First-principles data

| formula | space group | case | functional | remark | result |
|---|---|---|---|---|---|
| Ag2(ClO4)(SCN) | No. 15 | - | HSE06 | - | theoretical electronic band gap 4.04 eV |
| PbZrO3 | I4/m | - | a search for hops corrected in HSE06 (with a learned potential, which alone relaxed some or all structures) | - | HSE06 diffusion barrier for interstitial copper along the most favourable path 0.415 eV |
| Mg3CdS4 | No. 65 | - | r2SCAN+rVV10 | - | net magnetic moment μ 0.00 μ_B/atom |
| HfTi2N | No. 65 | neutral N vacancy | r2SCAN | - | vacancy-induced change in total magnetic moment 0.00 Bohr magnetons |
| Ca2AgSbO6(100) surface | No. 11 | - | r2SCAN+rVV10 | may be polar | surface energy per unit area 1.29 J m-2 |
| ScInS3 | No. 36 | - | HSE06 | - | atomic volume 25.2 Å³ per atom |
| BaNd2ZnO5 | No. 140 | - | a search for surface states (r2SCAN) | may differ on a face or cut of like energy; 4f levels left out | theoretical extent of unoccupied surface states into the band gap 0.00 eV; theoretical extent of occupied surface states into the band gap 0.00 eV; theoretical energy range of the band gap covered by surface states 0.00 eV |
| BeInAlTe4 | No. 82 | - | HSE06 | - | theoretical minimum direct band gap 1.91 eV |
| SrSCl | No. 71 | - | DD-r2SCANH with spin-orbit coupling | - | DD-r²SCANH direct–fundamental gap difference Eg,dir − Eg 0.27 eV |
| CdS2O6F2 (cadmium fluorosulfate) | No. 148 | - | r2SCAN+rVV10 | - | atomic volume 14.2 Å³ per atom |
| RbBiZnTe3(011) surface | No. 63 | - | r2SCAN+rVV10 | - | surface energy per unit area 0.37 J m-2 |
| ZnBeO2 | No. 33 | - | r2SCAN | - | heat of formation -2.28 eV/atom |
| BaZnIn | No. 62 | - | r2SCAN+rVV10 | - | bulk elastic modulus 32 GPa |
| CaGeVO4 | Pnma | - | r2SCAN+U | - | net magnetic moment μ 0.00 μ_B/atom |
| MoAl31Sb8As24 | Cm | - | r2SCAN+rVV10 | - | heat of formation -0.44 eV/atom |
| InSiSe3 | No. 162 | - | optB86b-vdW | - | atomic volume 25.1 Å³ per atom |